Simulation summary

orthorhombic TaNb₃As₂P₂ [Pmm2]
functional: LDA
near-Fermi-level density of states (DOS, window half-width ≈ 0.4 eV): 0.274 states/eV per atom

trigonal TiPtSe₄ [P3̄m1]
functional: PBE
near-Fermi-level density of states (DOS, window half-width ≈ 0.4 eV): 0.305 states/eV per atom

1T-PtTe₂
functional: PBEsol
remark: doubtful
near-Fermi-level density of states (DOS, window half-width ≈ 0.4 eV): 0.381 states/eV per atom

rhombohedral In₂CN [R3̄m], neutral v_N center, 28-atom simulation cell
functional: PBE+D3(BJ)
near-Fermi-level density of states (DOS, window half-width ≈ 0.4 eV): 0.365 states/eV per atom

monoclinic W₃MoSi₈ [P2/m], In_Si center (site 1 of 4), 6.25% In doping
functional: PBEsol
remark: doubtful
near-Fermi-level density of states (DOS, window half-width ≈ 0.4 eV): 0.187 states/eV per atom

K2Mg5Sn3 [I4/mmm], Au substituting for Mg (14-fold site), 10% Au
functional: PBEsol
near-Fermi-level density of states (DOS, window half-width ≈ 0.4 eV): 0.399 states/eV per atom

trigonal WHfS₂Se₂ [P3m1]
functional: LDA
near-Fermi-level density of states (DOS, window half-width ≈ 0.4 eV): 0.194 states/eV per atom

CuTe, P_Te center in a sheet, 25% P doping
functional: PBE
remark: doubtful
near-Fermi-level density of states (DOS, window half-width ≈ 0.4 eV): 0.380 states/eV per atom